AuF₂ (I4/mcm, tetragonal) was studied in DFT (r2SCAN), where its energy above hull equals 82 meV/atom, its cohesive energy equals 2.68 eV/atom, its density equals 8.65 g/cm³ and its formation energy with spin-orbit coupling equals -0.956 eV/atom.
Within DFT (r2SCAN), La₃NiAu₃ (Imm2, orthorhombic) is found to have a density of 9.96 g/cm³.